Calculated properties

| formula | case | functional | remark | result |
|---|---|---|---|---|
| amorphous In-Ga-Zn oxide (In:Ga:Zn = 1:4:1) | O atom (bonded to 3 Ga; 3.35 Å from the defect) at an O vacancy holding one H (charge +1; as H on metal; the missing O was bonded to 1 In and 2 Ga; nearest metals Ga at 2.1 Å, In at 2.5 Å, Ga at 2.6 Å, Ga at 3.2 Å and Ga at 3.4 Å) | LAK on r2SCAN geometries | such values missed their lab check; a learned potential made the glass | quadrupole coupling C_Q of ¹⁷O 4.11 MHz |
| amorphous indium-zinc oxide (1:5 In:Zn) | O atom (bonded to 4 Zn; 3.18 Å from the defect) at an O vacancy with one H 2.7 Å away (charge -1; as H on metal; the missing O was bonded to 4 Zn; the metals nearest to the vacant site are Zn at 1.6 Å, Zn at 1.7 Å, Zn at 1.7 Å, Zn at 2.8 Å and Zn at 3.1 Å) | HSE06 on r2SCAN geometries | such values missed their lab check; a learned potential made the glass; metals trap two of the electrons, and in HSE06 such forms are almost never as stable as charge +1 | quadrupole coupling C_Q of ¹⁷O 3.48 MHz |
| amorphous gallium-zinc oxide (2:1 Ga:Zn) | O atom (bonded to 2 Ga and 1 Zn; 2.93 Å from the defect) at interstitial H (charge +1; as a hydroxyl; nearest metals Ga at 2.4 Å, Zn at 2.5 Å, Ga at 2.5 Å, Ga at 2.6 Å and Zn at 3.3 Å) | DFT-r2SCAN | such values missed their lab check; a learned potential made the glass | quadrupole coupling C_Q of ¹⁷O 5.42 MHz; field-gradient asymmetry η 0.75 |
| amorphous gallium-zinc oxide (1:2 Ga:Zn) | O atom (bonded to 1 Ga and 3 Zn; 3.04 Å from the defect) at interstitial H (charge -1; as H on metal; nearest metals Zn at 1.6 Å, Zn at 1.7 Å, Zn at 2.0 Å, Zn at 2.7 Å and Zn at 3.4 Å) | DFT-r2SCAN | such values missed their lab check; a learned potential made the glass; usually not the lowest form at this charge | quadrupole coupling C_Q of ¹⁷O -3.47 MHz; field-gradient asymmetry η 0.80 |
| amorphous gallium-zinc oxide (1:1 Ga:Zn) | O atom (bonded to 1 Ga and 2 Zn; 3.12 Å from the defect) at an O vacancy (charge 0; the missing O was bonded to 3 Ga; nearest metals Ga at 1.5 Å, Ga at 1.9 Å, Ga at 2.1 Å, Zn at 3.2 Å and Zn at 3.6 Å) | HSE06 on r2SCAN geometries | such values missed their lab check; a learned potential made the glass; includes a lasting rearrangement of the glass | quadrupole coupling C_Q of ¹⁷O 4.70 MHz |
| amorphous indium-zinc oxide (1:2 In:Zn) | O atom (bonded to 1 In and 3 Zn; 3.48 Å from the defect) at interstitial H (charge +1; as a hydroxyl; nearest metals Zn at 2.5 Å, In at 2.6 Å, Zn at 2.6 Å, Zn at 2.6 Å and In at 3.0 Å) | DFT-r2SCAN | such values missed their lab check; a learned potential made the glass; includes a lasting rearrangement of the glass | quadrupole coupling C_Q of ¹⁷O 2.86 MHz; field-gradient asymmetry η 0.85 |
| amorphous phase of In-Ga-Zn-O with 2:1:3 cation stoichiometry | O atom (bonded to 3 In and 1 Ga; 3.48 Å from the defect) at an O vacancy (charge 0; the missing O was bonded to 2 In and 1 Zn; nearest metals In at 2.0 Å, Zn at 2.3 Å, In at 2.6 Å, Zn at 2.6 Å and In at 3.0 Å) | DFT-r2SCAN | such values missed their lab check; a learned potential made the glass; it may ionize in a larger cell | quadrupole coupling C_Q of ¹⁷O 2.07 MHz; field-gradient asymmetry η 0.85 |
| amorphous In2O3 | O atom (bonded to 3 In; 3.79 Å from the defect) at an O vacancy holding one H (charge +1; as H on metal; the missing O was bonded to 4 In; nearest metals In at 2.2 Å, In at 2.3 Å, In at 2.3 Å, In at 2.6 Å and In at 3.9 Å) | HSE06 on r2SCAN geometries | such values missed their lab check; a learned potential made the glass | quadrupole coupling C_Q of ¹⁷O 5.48 MHz |
| amorphous In-Ga-Zn oxide (In:Ga:Zn = 3:1:1) | O atom (neighbours Ga at 1.89 Å (which has 4 O), Zn at 2.08 Å (4 O), In at 2.15 Å (5 O), In at 2.18 Å (6 O); 2.64 Å from the defect) at an O vacancy holding one H (charge +1; as H on metal; the missing O was bonded to 2 In and 2 Zn; nearest metals Zn at 1.7 Å, Zn at 1.8 Å, In at 2.5 Å, In at 2.7 Å and Zn at 3.6 Å) | HSE06 on r2SCAN geometries | such values missed their lab check; a learned potential made the glass | quadrupole coupling C_Q of ¹⁷O 3.62 MHz; field-gradient asymmetry η 0.58 |
| amorphous gallium-zinc oxide (5:1 Ga:Zn) | O atom (bonded to 3 Ga and 1 Zn at 1.85 to 2.19 Å), pristine structure from quench run 8 | r2SCAN with semicore states | such values missed their lab check; a learned potential made the glass; the sign means little, as η is near 1 | quadrupole coupling C_Q of ¹⁷O 1.88 MHz |
| amorphous InGaZnO4 | O atom (bonded to 1 Ga and 2 Zn; 3.73 Å from the defect) at an O vacancy with one H 2.3 Å away (charge -1; as H on metal; the missing O was bonded to 3 In and 1 Ga; the metals nearest to the vacant site are In at 1.9 Å, In at 1.9 Å, Ga at 2.1 Å, In at 2.6 Å and Ga at 3.6 Å) | DFT-r2SCAN | such values missed their lab check; a learned potential made the glass; it may ionize in a larger cell; metals trap two of the electrons, and in HSE06 such forms are almost never as stable as charge +1 | quadrupole coupling C_Q of ¹⁷O 2.84 MHz; field-gradient asymmetry η 0.82 |
| amorphous phase of In-Ga-Zn-O with 3:2:1 cation stoichiometry | O atom (bonded to 2 Ga and 1 Zn at 1.81 to 1.95 Å), pristine structure from quench run 7 | LAK on r2SCAN geometries | such values missed their lab check; a learned potential made the glass | quadrupole coupling C_Q of ¹⁷O 4.48 MHz |
| amorphous In-Ga oxide (In:Ga = 1:2) | O atom (bonded to 1 In and 2 Ga; 2.04 Å from the defect) at interstitial H (charge +1; as a hydroxyl; nearest metals Ga at 2.4 Å, In at 2.6 Å, In at 2.7 Å, In at 3.0 Å and Ga at 3.1 Å) | HSE06 on r2SCAN geometries | such values missed their lab check; a learned potential made the glass | quadrupole coupling C_Q of ¹⁷O 4.83 MHz |
| amorphous indium-gallium oxide (1:1 In:Ga) | O atom (bonded to 3 In and 1 Ga; 3.09 Å from the defect) at interstitial H (charge -1; as a hydroxyl; nearest metals Ga at 2.5 Å, In at 2.5 Å, In at 2.7 Å, In at 2.7 Å and In at 2.8 Å) | DFT-r2SCAN | such values missed their lab check; a learned potential made the glass; it may ionize in a larger cell; metals trap two of the electrons, and in HSE06 such forms are almost never as stable as charge +1; includes a lasting rearrangement of the glass | quadrupole coupling C_Q of ¹⁷O 3.45 MHz; field-gradient asymmetry η 0.39 |
| amorphous In-Ga-Zn oxide (In:Ga:Zn = 5:1:6) | O atom (bonded to 4 In; 3.71 Å from the defect) at an O vacancy with one H 3.2 Å away (charge -1; as H on metal; the missing O was bonded to 1 In, 1 Ga and 1 Zn; the metals nearest to the vacant site are In at 1.7 Å, In at 2.0 Å, In at 2.3 Å, Zn at 2.3 Å and Zn at 3.7 Å) | LAK on r2SCAN geometries | such values missed their lab check; a learned potential made the glass; the structure isn't a minimum in HSE06; metals trap two of the electrons, and in HSE06 such forms are almost never as stable as charge +1 | quadrupole coupling C_Q of ¹⁷O -2.38 MHz |
| amorphous indium-zinc oxide (1:1 In:Zn) | O atom (bonded to 2 In and 1 Zn; to 2 In and 2 Zn without the defect; 3.51 Å from the defect) at an O vacancy holding one H (charge +1; as H on metal; the missing O was bonded to 1 In and 3 Zn; nearest metals In at 1.8 Å, Zn at 2.1 Å, Zn at 2.3 Å, Zn at 3.1 Å and Zn at 3.3 Å) | DFT-r2SCAN | such values missed their lab check; a learned potential made the glass; includes a lasting rearrangement of the glass | quadrupole coupling C_Q of ¹⁷O 5.26 MHz; field-gradient asymmetry η 0.56 |